HSE06-D3(BJ)//r2SCAN+rVV10 gives the reaction O-H* + Si2Cl6 → O-Si(SiCl3)Cl2* + HCl at a full inhibitor layer of (dimethylamino)trimethylsilane (bound by SiMe3(NMe2) + H* → SiC3H9* + C2H7N; 2.8 per nm²) on amorphous SiO<sub>2</sub> surface with an OH density of 4.1 nm⁻² (surface cell area 1.45 nm²) (remark: not checked against measurements; one patch of a glass that a learned potential made; the slab has a lower form) an energy of the transition state with respect to the separated reactants of 1.97 eV, an activation barrier from the adsorbed state of 2.61 eV, a transition-state energy difference between the inhibited and uninhibited surfaces (inhibited − uninhibited, each at its best site) of 2.02 eV, an adsorbed-product state energy with respect to the isolated reactants of 0.66 eV and an overall reaction energy, separated reactants to separated products of 0.90 eV.